[rev-vdW-DF2//r2SCAN+rVV10] amorphous SiO₂ film surface with an areal OH density of 4.1/nm², reaction O-[C3H9Si]* + Ru(acac)2(CO)2 → O-Ru(acac)(CO)2* + [C3H9Si]acac (Ru(acac)2(CO)2 = bis(acetylacetonato)dicarbonylruthenium) at a full inhibitor layer of (dimethylamino)trimethylsilane (bound by SiMe3(NMe2) + H* → SiC3H9* + C2H7N; 2.8 per nm²), less one molecule per cell,, 1.45 nm² cell (remark: not checked against measurements; a higher saddle may lie on the way; one patch of a glass that a learned potential made; the slab has a lower form): transition-state energy referenced to the reactants at infinite separation = 2.56 eV
[optB88-vdW//r2SCAN+rVV10] amorphous Al₂O₃ film surface with an areal OH density of 7.2/nm², reaction C5HF6O2* + H2 → Hhfac + H* at a full inhibitor layer of hexafluoroacetylacetone (enol) (bound by Hhfac + OH* → C5HO2F6* + H2O; 2.7 per nm²), 1.11 nm² cell (remark: r2SCAN+rVV10 missed its lab check on layers' densities and losses; one patch of a glass that a learned potential made; the slab has a lower form): transition-state energy referenced to the reactants at infinite separation = 1.72 eV, largest step barrier relative to a minimum on the path = 1.62 eV, energy change of reaction from isolated reactants to adsorbed products = 1.69 eV, reaction energy between isolated reactants and isolated products = 2.46 eV, desorption energy of the gaseous by-product = 0.77 eV
[rev-vdW-DF2//r2SCAN+rVV10] bare Ru(0001), reaction RuCp2 → C10H9Ru* + H* (by C-H scission; RuCp2 = bis(cyclopentadienyl)ruthenium) at a full inhibitor layer of ethanol (bound by EtOH → C2H5O* + ½ H2; 5.7 per nm²), less one molecule per cell,, 1.57 nm² cell (remark: not checked against measurements; the inhibitors move aside, over an unknown barrier; the top may be a constrained point on the way into the layer): transition-state energy referenced to the reactants at infinite separation = -0.17 eV, ΔETS = ETS(with inhibitor) − ETS(without inhibitor), best site on each surface = 1.55 eV
[optB88-vdW//r2SCAN+rVV10] a-Si₃N₄ with an areal density of 4.3 per nm² for NH₂ and 4.3 per nm² for NH, reaction Mo(CO)6 → Mo(CO)5* + CO at a full inhibitor layer of butanoic acid (bound by nPrCOOH + NH2* → C4H7O2* + NH3; 4.3 per nm²), 1.16 nm² cell (remark: not checked against measurements; its edge-sharing tetrahedra may be unusually reactive; one patch of a glass that a learned potential made; the slab has a lower form): transition-state energy referenced to the reactants at infinite separation = 1.79 eV, barrier height measured from the adsorbed state = 2.46 eV, ΔETS = ETS(with inhibitor) − ETS(without inhibitor), best site on each surface = 1.36 eV, energy change of reaction from isolated reactants to adsorbed products = 1.78 eV, reaction energy between isolated reactants and isolated products = 1.54 eV
[optB88-vdW//r2SCAN+rVV10] amorphous HfO₂ film surface with an areal OH density of 6.7/nm², reaction O-H* + RuO4 → O-RuO3(OH)*, 1.19 nm² cell (remark: r2SCAN+rVV10 missed its lab check on barriers; one patch of a glass that a learned potential made): transition-state energy referenced to the reactants at infinite separation = 0.56 eV
[rev-vdW-DF2//r2SCAN+rVV10] Cu2O(100) with 5.6 bridging OH per nm² (a model of copper's native oxide), reaction O-H* + MoO2Br2 → O-MoOBr2(OH)*, 1.43 nm² cell (remark: r2SCAN+rVV10 missed its lab check on barriers): transition-state energy referenced to the reactants at infinite separation = 0.15 eV
[optB88-vdW//r2SCAN+rVV10] bare Cu(111) slab, reaction Hf(NMe2)4 → C8H23HfN4* + H* (by C-H scission; Hf(NMe2)4 = tetrakis(dimethylamido)hafnium) at a full inhibitor layer of hexafluoroacetylacetone (enol) (bound by Hhfac → C5HO2F6* + ½ H2; 2.7 per nm²), less one molecule per cell,, 1.48 nm² cell (remark: not checked against measurements; an unconfirmed saddle; the inhibitors move aside, over an unknown barrier): transition-state energy referenced to the reactants at infinite separation = -0.85 eV, barrier height measured from the adsorbed state = 0.47 eV
[r2SCAN on r2SCAN+rVV10 geometries] amorphous HfSiO4, reaction Si-O + H2O → Si-OH + H-O of one molecule with one Si-O bond, at one 1.65 Å bond picked for a low transition state, with the attacked Si bonded to 4 O, and the leaving O to 1 Si and 2 Hf at angles of 102° and 127° to the bond (remark: barely checked against measurements; a learned potential made the glass; other bonds change too; probably about 0.2 eV too low, to judge by coupled cluster on molecules; the search is unsure in glasses with a metal; the highest of 2 saddles; the attacked bond doesn't fully break; a higher saddle may lie on the way): transition state energy ETS (referenced to the free gas and pristine glass) = -0.11 eV
[r2SCAN+rVV10] bare W(110) slab, reaction MoOF4 → MoF4* + O* at a full inhibitor layer of acetic acid (bound by AcOH → C2H3O2* + ½ H2; 7.4 per nm²), 1.48 nm² cell (remark: not checked against measurements; from a constrained structure, not a true saddle; the inhibitors move aside, over an unknown barrier): transition-state energy referenced to the reactants at infinite separation = 0.55 eV, ΔETS = ETS(with inhibitor) − ETS(without inhibitor), best site on each surface = 4.82 eV
[ωB97M-V//r2SCAN+rVV10] amorphous Ta₂O₅ film surface with an areal OH density of 4.7/nm², reaction O-H* + Ru(tmm)(CO)3 → O-Ru(CO)3(tmm·H)* (Ru(tmm)(CO)3 = tricarbonyl(trimethylenemethane)ruthenium) at a full inhibitor layer of (dimethylamino)trimethylsilane (bound by SiMe3(NMe2) + H* → SiC3H9* + C2H7N; 3.9 per nm²), less one molecule per cell,, 1.27 nm² cell (remark: not checked against measurements; one patch of a glass that a learned potential made; the slab has a lower form): transition-state energy referenced to the reactants at infinite separation = 1.27 eV, barrier height measured from the adsorbed state = 1.78 eV, ΔETS = ETS(with inhibitor) − ETS(without inhibitor), best site on each surface = 1.03 eV, energy change of reaction from isolated reactants to adsorbed products = 0.27 eV
[rev-vdW-DF2//r2SCAN+rVV10] bare Mo(110) slab, reaction Mo(PhEt)2 → C16H19Mo* + H* (by C-H scission; Mo(PhEt)2 = bis(ethylbenzene)molybdenum) at a full inhibitor layer of butanal (bound by butanal → C4H7O* + ½ H2; 5.9 per nm²), 1.54 nm² cell (remark: not checked against measurements; an unconfirmed saddle): transition-state energy referenced to the reactants at infinite separation = 2.62 eV, barrier height measured from the adsorbed state = 3.19 eV, ΔETS = ETS(with inhibitor) − ETS(without inhibitor), best site on each surface = 5.70 eV
[rev-vdW-DF2//r2SCAN+rVV10] clean TiN(100), reaction MoOF4 → MoOF3* + F* at a full inhibitor layer of acetylacetone (enol) (bound by Hacac → C5H7O2* + ½ H2; 3.4 per nm²), less one molecule per cell,, 1.78 nm² cell (remark: not checked against measurements; its electronic state is in doubt): transition-state energy referenced to the reactants at infinite separation = -2.68 eV, ΔETS = ETS(with inhibitor) − ETS(without inhibitor), best site on each surface = 0.56 eV, energy change of reaction from isolated reactants to adsorbed products = -4.57 eV